Simulation summary

Pd2PtSn (#123) | revTPSS (remark: doubtful: it includes the strain energy of another functional's geometry) | E_mix (ref. Pt3Sn and Pd3Sn, both Pm-3m): -13.61 meV per atom